Sc2BiSb5S12 in P1; HSE (remark: doubtful: it includes the strain energy of another functional's geometry); excess enthalpy over a mechanical mixture of R-3 ScBi3S6 and R-3 ScSb3S6 1.056 meV per atom